Calculated properties

Co3 Re1 Zr2 in #194 by r²SCAN → net moment 0.00 μB/atom
Cr1 Li1 Mn4 O6 in #5 by r2SCAN+U → net moment 0.25 μB/atom
Co4 Mn11 O24 in #8 by r2SCAN+U → net moment 0.64 μB/atom
Al1 Ni2 Si1 in #225 by GGA-PBE → net moment 0.00 μB/atom
Ir3 Ta1 in #194 by r²SCAN → net moment 0.00 μB/atom
Cl6 Sn1 Zr1 in #148 by r²SCAN → net moment 0.00 μB/atom
Au1 La2 Pt1 in #38 by r²SCAN → net moment 0.00 μB/atom
Cs2SiP2 in Ibam by HSEsol → net moment 0.00 μB/atom
Al2 Ba3 Br2 O5 in #139 by r2SCAN0 → net moment 0.00 μB/atom
B2 C2 Mg1 in #164 by HSE → net moment 0.00 μB/atom
Fe1 K2 O5 V1 in #4 by r2SCAN+U → net moment 0.00 μB/atom
SnSe in Pm-3m by HSE → net moment 0.00 μB/atom
Mg4 Pr1 Zn1 in #160 by r²SCAN (remark: 4f moments left out) → net moment 0.00 μB/atom
Cs2KScBr6 in Fm-3m by r2SCAN+rVV10 → net moment 0.00 μB/atom
Cl8 Ga2 Ra1 in #89 by optB86b-vdW → net moment 0.00 μB/atom
CsTlAl2O4 in Pmc21 by r²SCAN → net moment 0.00 μB/atom
Be2MnO3 in Cc by r²SCAN → net moment 0.00 μB/atom
Ag3 O13 W4 in #139 by r²SCAN → net moment 0.00 μB/atom
Mn1 O4 V1 in #30 by r²SCAN → net moment 0.67 μB/atom
KNaGeF6 in P4/nmm by r²SCAN → net moment 0.00 μB/atom
ScMgPdCu in P4/nmm by r²SCAN → net moment 0.00 μB/atom
Be1 Na1 P1 in #194 by LAK → net moment 0.00 μB/atom
C1 Sb3 Sc2 Zr3 in #193 by r²SCAN → net moment 0.06 μB/atom
B4 Co2 Cr1 Mo3 in #5 by r²SCAN → net moment 0.07 μB/atom
As2 O6 Sr1 in #162 by HSE → net moment 0.00 μB/atom
Cl6 Co1 Rh1 in #5 by r2SCAN+U → net moment 0.25 μB/atom
Al1 C1 Mg2 Sb1 in #123 by r²SCAN → net moment 0.00 μB/atom
CaS·2H2O in #99 by r2SCAN+rVV10 → net moment 0.00 μB/atom
Li1 Mg7 P1 Si3 in #160 by r²SCAN → net moment 0.00 μB/atom
F4 Mn1 in #109 by GGA-PBE → net moment 0.60 μB/atom
LiPt3O4 in Pm-3n by r²SCAN → net moment 0.00 μB/atom
Hf3 O13 Ta2 V2 in #12 by GGA-PBE → net moment 0.00 μB/atom